At the r²SCAN+U level, actinium iron aluminum oxide (Ac2FeAlO6) (Cmmm) shows a volume of 12.1 Å³/atom.